Calculated properties

Calculations on Pt3Ag2 (Cmcm) with r²SCAN yield a formation energy per atom of -0.02 eV/atom.
Calculations on Ho4Si2As3 (P-3m1) with r²SCAN yield a formation energy per atom of -1.40 eV/atom.
With r²SCAN, we obtain for Mo2Zr9Ba12O36 (R-3m) a formation energy per atom of -3.40 eV/atom.
With GGA-PBEsol, we obtain for V5W4S (Cmcm) a formation energy per atom of -0.29 eV/atom.
Calculations on Pt18Zr4Hf5 (F-43m) with r²SCAN yield a formation energy per atom of -1.06 eV/atom.
Calculations on Y3MnAl4O12 (Ibca) with r2SCAN+U yield a formation energy per atom of -3.47 eV/atom.
With r²SCAN, we obtain for Sb4SiS8 (F-43m) a formation energy per atom of -0.36 eV/atom.
Calculations on Pb3Sc4O12 (P-1) with r²SCAN yield a formation energy per atom of -2.44 eV/atom.